Crystal  Space group  Case  lab value  Method  Remark  Result
triclinic RbSbTeSe  No. 1  -  -  r²SCAN+rVV10  -  bulk modulus B 13 GPa
Sn2O3  R-3  -  -  HSEsol  -  average volume per atom 17 Å³ per atom
tetragonal BaSnP<sub>2</sub>  No. 122  -  -  HSE06+D3  -  computed min. direct gap 1.54 eV; mass per unit volume 4.83 g/cm³; formation energy ΔE<sub>cp</sub> relative to the most competing phases 79 meV per atom
orthorhombic AlNOF<sub>4</sub>  No. 57  -  -  BSE on r²SCAN  -  X-ray linear dichroism (XLD) at the oxygen K edge 14.04 Mb; BSE depth of the lowest-energy O K-edge XAS peak below the CBM 6.6 eV
Sn4O7  P42/m  -  -  DD-RSH-CAM with spin-orbit coupling  -  computed VBM–CBM gap 1.5 eV
(10-10)-oriented hexagonal AgTiS<sub>2</sub> surface  No. 194  -  -  PBEsol  -  surface energy γ 0.5 J m-2
orthorhombic ReOsB<sub>4</sub>  No. 38  -  -  r2SCAN  -  mass per unit volume 12.88 g/cm³; formation energy ΔE<sub>cp</sub> relative to the most competing phases -32 meV per atom; cohesive energy (E<sub>coh</sub>) 7.06 eV atom⁻¹; N(E<sub>F</sub>) 0.15 per eV per atom
monoclinic FeSbTe  No. 14  -  density = 7.97 g/cm³ (arsenopyrite type, 298 K, X-ray density)  r2SCAN  -  mass per unit volume 7.91 g/cm³; formation energy ΔE<sub>cp</sub> relative to the most competing phases 82 meV per atom; cohesive energy (E<sub>coh</sub>) 3.17 eV atom⁻¹; N(E<sub>F</sub>) 0.13 per eV per atom
(0001)-oriented rhombohedral AlHfTe<sub>3</sub> surface  No. 148  -  -  r²SCAN+rVV10  -  surface energy γ 0.2 J m-2
tetragonal K<sub>2</sub>CdTiSe<sub>4</sub>  No. 121  -  -  r²SCANh, of the electrons alone, at long wavelengths  -  birefringence 0.326; real part of the refractive index 2.253
MgHfH4  R-3m  -  -  r2SCAN  -  average volume per atom 8 Å³ per atom
orthorhombic LiYB<sub>4</sub>  No. 65  -  -  r2SCAN  -  net magnetic moment μ 0.0 Bohr magnetons per atom
rhombohedral HgGeF<sub>6</sub>  No. 148  -  -  HSE06  or more  smallest HSE06 direct gap between the first and second conduction bands near the band edge 3 eV; minimum direct CB1–CB2 splitting near the CBM (HSE06, up to 5 eV) 5.00 eV
GaSiTe  R-3m  -  -  optB86b-vdW  -  formation energy per atom -0.2 eV atom⁻¹
post-perovskite CaSnO<sub>3</sub>  -  temperature: 300  CaSnO3 (Pnma): thermal conductivity = 0.0327 W/(cm K) (ceramic, 318.7 K, sample density 5.08 g/cm3, water absorption 0.57%, longitudinal heat flow)  Boltzmann equation in r²SCAN  -  average lattice thermal conductivity at 300 K from the Boltzmann transport equation with r2SCAN 12.53 W/mK; lattice contribution to the thermal conductivity along the least conducting axis at 300 K, calculated by solving the BTE with the r²SCAN functional 7.52 W/mK; lattice thermal conductivity anisotropy ratio κ<sub>max</sub>/κ<sub>min</sub> at 300 K (BTE, r2SCAN) 2.49; mean fractional phonon linewidth at T = 300 K from r²SCAN Boltzmann transport calculations 1.50 %; proportion of κ<sub>L</sub> due to wave-like phonon tunnelling at 300 K (Boltzmann equation, r2SCAN) 2.76 %
(101)-oriented orthorhombic HgGeSe<sub>3</sub> surface  No. 17  -  -  r²SCAN+rVV10  -  surface energy γ 0.4 J m-2
Ba3Th3Au6Sb8  R3  -  -  r²SCAN+rVV10  -  mass per unit volume 9.94 g/cm³; formation energy ΔE<sub>cp</sub> relative to the most competing phases 34 meV per atom; cohesive energy (E<sub>coh</sub>) 4.44 eV atom⁻¹
orthorhombic NiCu<sub>3</sub>Zn<sub>2</sub>  No. 47  -  -  r2SCAN  -  G 54 GPa; E-modulus 146 GPa
(110)-oriented cubic LiScNiSi surface  No. 216  spin-paired calculation  -  r2SCAN  may be polar  surface energy γ 1.5 J m-2
triclinic Na<sub>5</sub>Ba<sub>4</sub>SrMg<sub>5</sub>Ga<sub>5</sub>Se<sub>20</sub>  No. 1  -  -  r2SCAN  -  maximum thickness-extensional electromechanical coupling k_t² 6.5 %; maximum longitudinal piezoelectric stress coefficient 0.60 C m⁻²; highest e<sub>31</sub>,f of a substrate-clamped film 1.30 C m⁻²; g<sub>33</sub>,max 238.7 mV m/N; hydrostatic piezoelectric charge coefficient 2.0 pC/N; k²_max (thickness-shear mode) 23.0 %
Ra6Pt2TlBi  Pmc21  -  -  r²SCAN+rVV10  -  mass per unit volume 7.99 g/cm³; formation energy ΔE<sub>cp</sub> relative to the most competing phases 26 meV per atom; cohesive energy (E<sub>coh</sub>) 3.38 eV atom⁻¹; N(E<sub>F</sub>) 0.37 per eV per atom
monoclinic Cs<sub>3</sub>GaS<sub>3</sub>  No. 12  -  -  r2SCAN  -  bulk modulus B 18 GPa
GeTe2  I-42d  -  -  r²SCAN+rVV10  -  formation energy per atom 0.0 eV atom⁻¹
monoclinic Mg<sub>3</sub>TiVN<sub>5</sub>  No. 4  -  -  r2SCAN  -  G 61 GPa; E-modulus 160 GPa
cubic Ca<sub>3</sub>LaO<sub>4</sub>  No. 221  -  -  r2SCAN  -  formation energy per atom -3.1 eV atom⁻¹
tetragonal Y<sub>5</sub>Si<sub>2</sub>B<sub>8</sub>  No. 127  -  -  r²SCAN, Reuss's bound at 300 K  -  r2SCAN-calculated K<sub>Reuss</sub> at 300 K 120.7 GPa
orthorhombic LaMoO<sub>3</sub>  No. 62  -  -  HSE06  -  largest local moment 1.55 μB; magnetic polarization J 0.00 T; E(lowest non-FM order) − E(FM) -168 meV per magnetic atom
MgMo2C3  P63/mmc  -  -  PBEsol  -  average volume per atom 10 Å³ per atom
tetragonal Sc<sub>2</sub>Ti<sub>2</sub>MoIn  No. 123  -  -  PBEsol  -  bulk modulus B 98 GPa
Fe8Co7Ni  R3m  -  -  PBEsol  -  average transport spin polarization P (phonon scattering only) 96 %; maximum current spin polarization in any direction (electron–phonon scattering only) 96 %; unsigned mean current spin polarisation with phonon scattering alone 96 %; ρ<sub>ph</sub>(300 K) along the most conductive axis 3.03 micro-ohm cm
tetragonal Ca<sub>4</sub>YO<sub>5</sub>  No. 87  -  -  r2SCAN  -  bulk modulus B 125 GPa
Hf2TaAl  Cmcm  -  -  r2SCAN  -  net magnetic moment μ 0.0 Bohr magnetons per atom